Task: estimate the r2SCAN+rVV10 result for amorphous C51H28Si21 (ρ = 2.037 g/cm³) (remark: a learned potential made the glass; the alloy has partly unmixed; this method failed its lab check; its conductivities tend to be low).
Answer: Allen–Feldman κ at 600 K 0.911 W/mK

Task: estimate the r2SCAN+rVV10 result for amorphous TiO2–HfO2 (65 mol% TiO2, 35 mol% HfO2) (remark: a learned potential made the glass; this method failed its lab check; its conductivities tend to be low).
Answer: Allen–Feldman κ at 600 K 1.19 W/mK

Q: What does r2SCAN+rVV10 give for amorphous SiO2–MgO–Al2O3 (55 mol% SiO2, 39.2 mol% MgO, 5.8 mol% Al2O3) (remark: a learned potential made the glass; this method failed its lab check; its conductivities tend to be low)?
A: The Allen–Feldman κ at 100 K is 0.492 W/mK, the Allen–Feldman κ at 150 K is 0.714 W/mK, the Allen–Feldman κ at 200 K is 0.869 W/mK, the Allen–Feldman κ at 250 K is 0.977 W/mK, the Allen–Feldman κ at 400 K is 1.16 W/mK and the Allen–Feldman κ at 500 K is 1.22 W/mK.

Task: estimate the r2SCAN+rVV10 result for amorphous SiO2–B2O3–GeO2–Li2O (67.5 mol% SiO2, 15.1 mol% B2O3, 12 mol% GeO2, 5.4 mol% Li2O) (remark: a learned potential made the glass; this method failed its lab check; its conductivities tend to be low).
Answer: Allen–Feldman κ at 600 K 0.915 W/mK

Q: What does r2SCAN+rVV10 give for amorphous Al52B25Si23 oxide (remark: a learned potential made the glass; this method failed its lab check; its conductivities tend to be low)?
A: The Allen–Feldman κ at 600 K is 1.14 W/mK.

Q: What does r2SCAN+rVV10 give for amorphous O66.67Te33.33 (remark: a learned potential made the glass; this method failed its lab check; its conductivities tend to be low)?
A: The Allen–Feldman κ at 100 K is 0.310 W/mK, the Allen–Feldman κ at 150 K is 0.395 W/mK, the Allen–Feldman κ at 200 K is 0.455 W/mK, the Allen–Feldman κ at 250 K is 0.498 W/mK, the Allen–Feldman κ at 400 K is 0.569 W/mK and the Allen–Feldman κ at 500 K is 0.591 W/mK.

Task: estimate the r2SCAN+rVV10 result for amorphous Al2O3–HfO2 (48.1 mol% Al2O3, 51.9 mol% HfO2) (remark: a learned potential made the glass; this method failed its lab check; its conductivities tend to be low).
Answer: Allen–Feldman κ at 100 K 0.388 W/mK, Allen–Feldman κ at 150 K 0.593 W/mK, Allen–Feldman κ at 200 K 0.759 W/mK, Allen–Feldman κ at 250 K 0.885 W/mK, Allen–Feldman κ at 400 K 1.10 W/mK and Allen–Feldman κ at 500 K 1.17 W/mK

Task: estimate the r2SCAN+rVV10 result for amorphous Ti79Al21 oxide (remark: a learned potential made the glass; this method failed its lab check; its conductivities tend to be low).
Answer: Allen–Feldman κ at 100 K 0.536 W/mK, Allen–Feldman κ at 150 K 0.806 W/mK, Allen–Feldman κ at 200 K 1.00 W/mK, Allen–Feldman κ at 250 K 1.15 W/mK, Allen–Feldman κ at 400 K 1.38 W/mK and Allen–Feldman κ at 500 K 1.46 W/mK

Q: What does r2SCAN+rVV10 give for amorphous As23Te77 (at.%) (remark: a learned potential made the glass; this method failed its lab check; its conductivities tend to be low)?
A: The Allen–Feldman κ at 600 K is 0.137 W/mK.

Q: What does r2SCAN+rVV10 give for amorphous ZrO2–HfO2–SiO2 (73 mol% ZrO2, 19 mol% HfO2, 8 mol% SiO2) (remark: a learned potential made the glass; this method failed its lab check; its conductivities tend to be low)?
A: The Allen–Feldman κ at 100 K is 0.456 W/mK, the Allen–Feldman κ at 150 K is 0.649 W/mK, the Allen–Feldman κ at 200 K is 0.787 W/mK, the Allen–Feldman κ at 250 K is 0.884 W/mK, the Allen–Feldman κ at 400 K is 1.04 W/mK and the Allen–Feldman κ at 500 K is 1.08 W/mK.

Q: What does r2SCAN+rVV10 give for amorphous Ta56Ti37Nb7 oxide (remark: a learned potential made the glass; this method failed its lab check; its conductivities tend to be low)?
A: The Allen–Feldman κ at 100 K is 0.380 W/mK, the Allen–Feldman κ at 150 K is 0.529 W/mK, the Allen–Feldman κ at 200 K is 0.638 W/mK, the Allen–Feldman κ at 250 K is 0.718 W/mK, the Allen–Feldman κ at 400 K is 0.854 W/mK and the Allen–Feldman κ at 500 K is 0.899 W/mK.

Q: What does r2SCAN+rVV10 give for amorphous In2O3–Ga2O3–ZnO–SnO2 (29.8 mol% In2O3, 22.9 mol% Ga2O3, 29 mol% ZnO, 18.3 mol% SnO2) (remark: a learned potential made the glass; this method failed its lab check; its conductivities tend to be low)?
A: The Allen–Feldman κ at 100 K is 0.448 W/mK, the Allen–Feldman κ at 150 K is 0.588 W/mK, the Allen–Feldman κ at 200 K is 0.683 W/mK, the Allen–Feldman κ at 250 K is 0.749 W/mK, the Allen–Feldman κ at 400 K is 0.850 W/mK and the Allen–Feldman κ at 500 K is 0.881 W/mK.

Q: What does r2SCAN+rVV10 give for amorphous Al0.57Hf0.43O0.69N0.69 (remark: a learned potential made the glass; this method failed its lab check; its conductivities tend to be low)?
A: The Allen–Feldman κ at 600 K is 1.02 W/mK.

Q: What does r2SCAN+rVV10 give for amorphous In2O3–ZnO–GeO2 (22 mol% In2O3, 43.9 mol% ZnO, 34.1 mol% GeO2) (remark: a learned potential made the glass; this method failed its lab check; its conductivities tend to be low)?
A: The Allen–Feldman κ at 100 K is 0.430 W/mK, the Allen–Feldman κ at 150 K is 0.552 W/mK, the Allen–Feldman κ at 200 K is 0.631 W/mK, the Allen–Feldman κ at 250 K is 0.685 W/mK, the Allen–Feldman κ at 400 K is 0.766 W/mK and the Allen–Feldman κ at 500 K is 0.791 W/mK.

Task: estimate the r2SCAN+rVV10 result for amorphous ZrO2–TiO2–Al2O3–HfO2 (35.6 mol% ZrO2, 32.2 mol% TiO2, 14.9 mol% Al2O3, 17.2 mol% HfO2) (remark: a learned potential made the glass; this method failed its lab check; its conductivities tend to be low).
Answer: Allen–Feldman κ at 600 K 1.24 W/mK

Q: What does r2SCAN+rVV10 give for amorphous La0.47Al0.28Hf0.25O0.75N0.59 (remark: a learned potential made the glass; this method failed its lab check; its conductivities tend to be low)?
A: The Allen–Feldman κ at 100 K is 0.370 W/mK, the Allen–Feldman κ at 150 K is 0.498 W/mK, the Allen–Feldman κ at 200 K is 0.593 W/mK, the Allen–Feldman κ at 250 K is 0.660 W/mK, the Allen–Feldman κ at 400 K is 0.767 W/mK and the Allen–Feldman κ at 500 K is 0.799 W/mK.

Task: estimate the r2SCAN+rVV10 result for amorphous Si0.72La0.28O0.43N0.95 (remark: a learned potential made the glass; this method failed its lab check; its conductivities tend to be low).
Answer: Allen–Feldman κ at 100 K 0.341 W/mK, Allen–Feldman κ at 150 K 0.509 W/mK, Allen–Feldman κ at 200 K 0.637 W/mK, Allen–Feldman κ at 250 K 0.733 W/mK, Allen–Feldman κ at 400 K 0.901 W/mK and Allen–Feldman κ at 500 K 0.959 W/mK

Task: estimate the r2SCAN+rVV10 result for amorphous HfO2–Ta2O5 (78.8 mol% HfO2, 21.2 mol% Ta2O5) (remark: a learned potential made the glass; this method failed its lab check; its conductivities tend to be low).
Answer: Allen–Feldman κ at 100 K 0.400 W/mK, Allen–Feldman κ at 150 K 0.549 W/mK, Allen–Feldman κ at 200 K 0.665 W/mK, Allen–Feldman κ at 250 K 0.752 W/mK, Allen–Feldman κ at 400 K 0.900 W/mK and Allen–Feldman κ at 500 K 0.947 W/mK

Task: estimate the r2SCAN+rVV10 result for amorphous Ta2O5–HfO2 (41.8 mol% Ta2O5, 58.2 mol% HfO2) (remark: a learned potential made the glass; this method failed its lab check; its conductivities tend to be low).
Answer: Allen–Feldman κ at 100 K 0.368 W/mK, Allen–Feldman κ at 150 K 0.495 W/mK, Allen–Feldman κ at 200 K 0.589 W/mK, Allen–Feldman κ at 250 K 0.660 W/mK, Allen–Feldman κ at 400 K 0.780 W/mK and Allen–Feldman κ at 500 K 0.820 W/mK

Task: estimate the r2SCAN+rVV10 result for amorphous TiO2–La2O3–HfO2 (45.1 mol% TiO2, 22 mol% La2O3, 32.9 mol% HfO2) (remark: a learned potential made the glass; this method failed its lab check; its conductivities tend to be low).
Answer: Allen–Feldman κ at 600 K 0.922 W/mK

Task: estimate the r2SCAN+rVV10 result for amorphous B47C53 (at.%, ρ = 2.710 g/cm³) (remark: a learned potential made the glass; this method failed its lab check; its conductivities tend to be low).
Answer: Allen–Feldman κ at 100 K 0.474 W/mK, Allen–Feldman κ at 150 K 0.895 W/mK, Allen–Feldman κ at 200 K 1.31 W/mK, Allen–Feldman κ at 250 K 1.66 W/mK, Allen–Feldman κ at 400 K 2.36 W/mK and Allen–Feldman κ at 500 K 2.62 W/mK

Q: What does r2SCAN+rVV10 give for amorphous Si0.64Zr0.17Ca0.1Al0.09O1.17N0.46 (remark: a learned potential made the glass; this method failed its lab check; its conductivities tend to be low)?
A: The Allen–Feldman κ at 600 K is 1.05 W/mK.

Q: What does r2SCAN+rVV10 give for amorphous Zr0.54Hf0.38Ba0.08O1.28N0.43 (remark: a learned potential made the glass; this method failed its lab check; its conductivities tend to be low)?
A: The Allen–Feldman κ at 100 K is 0.405 W/mK, the Allen–Feldman κ at 150 K is 0.557 W/mK, the Allen–Feldman κ at 200 K is 0.670 W/mK, the Allen–Feldman κ at 250 K is 0.750 W/mK, the Allen–Feldman κ at 400 K is 0.877 W/mK and the Allen–Feldman κ at 500 K is 0.916 W/mK.

Task: estimate the r2SCAN+rVV10 result for amorphous In2O3-Ga2O3-ZnO (molar ratio 34.4:21.9:43.8) (remark: a learned potential made the glass; this method failed its lab check; its conductivities tend to be low).
Answer: Allen–Feldman κ at 600 K 0.890 W/mK